WC run on TiNb2Sn in F-43m finished: calculated band gap = 0.00 eV
HISS run on TaRuCo2 in I4/mmm, neutral ruthenium vacancy, simulation box of 32 atoms finished: density of states within about 0.4 eV of the Fermi level = 0.596 states/eV per atom
hybrid DFT (HSE06) run on Mn6Ge2P(10-10) slab in P-62m, film 16.4 angstroms in thickness (remark: doubtful: it includes the strain energy of another functional's geometry) finished: surface energy = 1.22 J/m²
DFT (PBEsol) run on ThRhSb in F-43m finished: volume = 24.4 Å³ per atom